Ba1 Ga2 Pd1 Zn1 in I-4m2, No. 119 / r2SCAN / free-carrier plasma frequency 4.44 eV / rms electron group velocity at E$_F$ 6.53 ×10⁵ m/s / product of resistivity and mean free path 17.7 ×10⁻¹⁶ Ω m² / minimum plasma frequency 4.29 eV / ħω_p (max) 4.51 eV / best-axis ρλ 15.6 ×10⁻¹⁶ Ω m²